Simulation summary

Task: estimate the r2SCAN result for LiGa2Al4SnAs7 (R3m, rhombohedral).
Answer: volume 23.6 Å³ per atom

Q: What does HSE06 give for In4GaP5 (C2, monoclinic)?
A: The calculated bandgap energy is 1.56 eV.
Measurements on Ga0.2In0.8P (alloy, F-43m) find a band gap of 1.54 eV (single crystal, 300 K, direct, absorption).

Task: estimate the phonons at Γ and the response to a field (r²SCAN) result for BaLa2ZnTe5 (I4/mcm) (temperature: 900, bands: hse06, carriers: electrons, doping: 19).
Answer: DC dielectric constant specified in the AMSET settings 25.1 and effective polar optical phonon energy ħω_po 15 meV

Q: What does PBEsol give for SrCaNi2H6 (Fm-3m, cubic)?
A: The volume is 9.0 Å³ per atom.

Task: estimate the r2SCAN result for MnNi4Al2Ge (R-3m, rhombohedral).
Answer: maximum atomic magnetic moment μ_max 3.67 μB, spontaneous magnetization 0.00 T, absolute spin polarisation at the Fermi level 0.00 % and energy by which FM order is favored over the best competing order -14 meV per magnetic atom

Task: estimate the HSE06 result for HfNb2O7 (C2/c, monoclinic).
Answer: ΔE_f -3.00 eV atom⁻¹

Q: What does Boltzmann equation in PET-MAD, on a structure that the potential relaxed and DFT didn't, with S's mass set to 128 give for Ca2SF2 (P-3m1, trigonal) (temperature: 300, mass of: S, mass: 128.0)?
A: The relative coherence contribution to the lattice thermal conductivity at 300 K (BTE, machine-learned potential, mass of one element modified) is 11.62 %, the 4ph share of the total scattering rate of heat-carrying phonons at 300 K (phonon BTE with an ML potential, mass substitution on one element) is 4.9 %, the κ-weighted median phonon MFP at 300 K with mass substitution on one element (Boltzmann transport, ML force field) is 17.4 nm, the a-axis lattice thermal conductivity at 300 K (BTE, machine-learned potential, atomic mass of one element modified) is 3.82 W m-1 K-1, the BTE-calculated LTC along the b axis at 300 K using a machine-learned force field with one element assigned a different mass is 3.82 W m-1 K-1 and the c-axis lattice thermal conductivity κ_l at T = 300 K from Boltzmann transport with a machine-learning force field (MLFF) and a modified mass for one atomic species is 2.77 W m-1 K-1.

Task: estimate the PBEsol result for YbMg5Pd (Cmcm, orthorhombic).
Answer: ΔE_f -0.28 eV atom⁻¹